First-principles data

Calculations on an O atom (neighbours In at 2.08 Å (which has 5 O), In at 2.12 Å (5 O), In at 2.33 Å (6 O), In at 2.34 Å (6 O)) in InGaZnO₄ in a low-density amorphous state at 5.53 g/cm³ (pristine structure from quench run 1, 1 eV line broadening, absolute energy scale set by the measured peak of ZnO) with LAK with a full core hole on r²SCAN geometries (remark: not checked against measurements; a learned potential made the glass) yield an O K-edge absorption cross section at the 1st of 2 peaks of 1.25 Mb and an O K-edge absorption cross section at the 2nd of 2 peaks of 0.55 Mb.